When the reaction C4H7O2* → C3H7* + CO2 at a full inhibitor layer of butanoic acid (bound by nPrCOOH → C4H7O2* + ½ H2; 5.6 per nm²) on clean TiN (100) facet (lateral cell area: 1.78 nm²) is calculated with r²SCAN+rVV10 (remark: this method missed its lab check on layers' densities and losses), the energy change of reaction, with the products still adsorbed is 2.45 eV, the reaction energy to the separated products is 2.90 eV and the desorption energy of the gaseous by-product is 0.45 eV.